First-principles data

1. Mg6SeTe5 (#12): M05 calculated min. direct gap 2.050 eV
2. Al3BP4 (#38): r2SCAN calculated min. direct gap 1.291 eV
3. tetragonal O2Zr: HSE06@PBE calculated min. direct gap 6.191 eV; vs experiment: O2Zr (tetragonal, P42/nmc): smallest direct gap = 5.87 eV (film, nanostructure, 5 nm layers in Al2O3 nanolaminate, Al2O3 absorption subtracted, optical transmission and reflection)
4. Mg2S4Sn (#121): GW (G₀W₀@r2SCAN) calculated min. direct gap 4.389 eV; vs experiment: Mg2S4Sn (orthorhombic, Pnma): band gap = 2.05 eV (approximate)